Computed values

Task: estimate the PBEsol result for YMoC2 (P63/mmc, #194).
Answer: average DOS within approximately ±0.2 eV of the Fermi level 0.405 states/eV per atom, Hill shear modulus 129.9 GPa, E_VRH 328.7 GPa, c11 398.5 GPa, c12 136.7 GPa and c13 156.3 GPa

Q: What does LDA give for CaIrGe3 (I4mm)?
A: The volume per atom is 19.0 Å^3/atom.